Computed values

| formula | space group | system | functional | remark | result |
|---|---|---|---|---|---|
| diamond cubic Si | - | Ga on a lattice site next to a C interstitial defect, μ_tot(q = 0) = 1 μB, μ_tot(q = -1) = 0 μB, q = -1 in a metastable atomic configuration | HISS | such values missed their lab check | vertical optical transition energy for electron ionization at q = -1 0.19 eV; vertical emission energy for recombination of a valence band hole with the defect in charge state -1 1.23 eV |
| monoclinic HfO2 | P21/c | Cu on Hf's site, net spin 1 μB at charge 0 and 2 μB at charge -1, in a metastable form at charge 0 | hybrid DFT (HSE06) | the same atoms are lower as another defect; may be a broken-symmetry spin state; the spin is unsure; the host also self-traps holes; such energies were too low in their lab check | Franck-Condon photoionization energy for hole release from charge 0 1.82 eV |
| α-quartz SiO2 | P3_221 | As dopant on a Si site next to a H interstitial defect, μ_tot(q = -1) = 1 μB, μ_tot(q = -2) = 0 μB, q = -2 in a metastable atomic configuration | hybrid DFT (HSE06) | it has rearranged away from the named sites; one charge is never the lowest (negative U); the pair isn't bound at some charges; such energies were too low in their lab check | vertical optical transition energy for electron ionization at q = -2 2.00 eV; vertical emission energy for recombination of a valence band hole with the defect in charge state -2 5.82 eV |
| bixbyite In2O3 | Ia-3 | Cu on In's site, on the In site with 6 O neighbours at a mean 2.18 Å, net spin 3 μB at charge +1 and 2 μB at charge 0 | DD-r2SCAN | the spin is unsure; the host also self-traps holes; such values missed their lab check | Franck-Condon photoionization energy for hole release from charge +1 2.02 eV |
| zircon-type HfSiO4 | - | P dopant on a Si site, spin magnetic moments of 1 and 0 μB in charge states -4 and -5, respectively | HISS | it has rearranged away from the named sites; one charge is never the lowest (negative U); an unsure charge correction; such values missed their lab check | vertical optical transition energy for electron ionization at q = -5 2.97 eV; vertical emission energy for recombination of a valence band hole with the defect in charge state -5 5.23 eV |
| sapphire (Al2O3) | - | C interstitial defect, μ_tot(q = +4) = 0 μB, μ_tot(q = +3) = 1 μB, q = +3 in a metastable atomic configuration | HISS | the same atoms are lower as another defect; an unsure charge correction; such values missed their lab check | vertical optical transition energy for electron ionization at q = +3 4.93 eV; vertical emission energy for recombination of a valence band hole with the defect in charge state +3 4.51 eV |
| InGaZnO4 | P2/m | N dopant on an O site, cations ordered, O site, first shell of 2 Ga + 2 Zn with mean distance 1.99 Å, m_tot = 1 μB at q = +2 and 2 μB at q = +1, metastable (not lowest-energy) state at q = +1 | HISS | one charge is never the lowest (negative U); such values missed their lab check | vertical optical transition energy for electron ionization at q = +1 1.45 eV; vertical emission energy for recombination of a valence band hole with the defect in charge state +1 2.59 eV |
| hexagonal La2O3 | - | vacant La site, spin magnetic moments of 1 and 0 μB in charge states -2 and -3, respectively | HISS | one charge is never the lowest (negative U); the host also self-traps holes; such values missed their lab check | Franck-Condon photoionization energy for hole release from charge -2 2.84 eV |
| β-Si3N4 | P6_3/m | Os dopant on a Si site, μ_tot(q = -4) = 2 μB, μ_tot(q = -5) = 1 μB, q = -5 in a metastable atomic configuration | DD-r2SCAN | one charge is never the lowest (negative U); the spin is unsure; an unsure charge correction; such values missed their lab check | vertical optical transition energy for electron ionization at q = -5 1.92 eV; vertical emission energy for recombination of a valence band hole with the defect in charge state -5 5.03 eV |
| monoclinic Ga2O3 | - | N interstitial defect, μ_tot(q = 0) = 1 μB, μ_tot(q = -1) = 0 μB, q = -1 in a metastable atomic configuration | HISS | such values missed their lab check | vertical optical transition energy for electron ionization at q = -1 2.38 eV |
| ordered Hf0.5Zr0.5O2 | Pc | Y dopant on a Hf site, spin magnetic moments of 1 and 0 μB in charge states 0 and -1, respectively | HISS | the same atoms are lower as another defect; the host also self-traps holes; such values missed their lab check | Franck-Condon photoionization energy for hole release from charge 0 2.51 eV |
| monoclinic ZrO2 | P21/c | Si on Zr's site, net spin 1 μB at charge -1 and 0 μB at charge -2 | DFT (r2SCAN) | a lower electronic state was found; one charge would lose its carrier to a band; such energies were too low in their lab check | vertical optical transition energy for electron ionization at q = -2 0.93 eV |
| cubic BAs | F-43m | vacancy of B, net spin 1 μB at charge -2 and 0 μB at charge -3 | DFT (r2SCAN) | such energies were too low in their lab check | vertical optical transition energy for electron ionization at q = -3 0.15 eV; vertical emission energy for recombination of a valence band hole with the defect in charge state -3 1.22 eV |
| diamond-cubic Ge | Fd-3m | N on Ge's site next to a vacancy of Ge, net spin 1 μB at charge -2 and 0 μB at charge -3 | hybrid DFT (HSE06) | depends on the cell's size; such energies were too low in their lab check | vertical optical transition energy for electron ionization at q = -3 0.24 eV; vertical emission energy for recombination of a valence band hole with the defect in charge state -3 0.56 eV; Franck-Condon photoionization energy for hole release from charge -2 0.75 eV |
| hexagonal GaN | - | As dopant on a Ga site, spin magnetic moments of 0 and 1 μB in charge states +2 and +1, respectively | DFT (r2SCAN) | one charge is never the lowest (negative U); such energies were too low in their lab check | vertical optical transition energy for electron ionization at q = +1 1.33 eV; vertical emission energy for recombination of a valence band hole with the defect in charge state +1 1.03 eV |
| 2H-AlN | - | C interstitial defect, μ_tot(q = -1) = 1 μB, μ_tot(q = -2) = 0 μB, q = -2 in a metastable atomic configuration | hybrid DFT (HSE06) | such energies were too low in their lab check | vertical optical transition energy for electron ionization at q = -2 1.96 eV; vertical emission energy for recombination of a valence band hole with the defect in charge state -2 3.63 eV |